First-principles data

PET-OMat-S (machine-learned potential) run on CsInW2O8 [P-3m1] finished: elastic constant C44 = 20.10 GPa, Poisson's ratio (Hill average) = 0.207, longitudinal speed of sound in a polycrystal = 3.288 km/s, transverse speed of sound in a polycrystal = 1.999 km/s, elastic Debye temperature = 234.2 K